r2SCAN+rVV10 predicts that RbZnRuBr6 (P312) has an electron band mass of 5.30 m_0.
r2SCAN+rVV10 gives NaAcCl₄ (I4₁/amd) an electron band mass of 1.00 m_0.
DFT-r2SCAN predicts that GdCuOSe (P4/nmm) has an electron band mass of 0.31 m_0.
DFT-r2SCAN gives Bi₂MoO₆ (Pbca) an electron band mass of 0.40 m_0.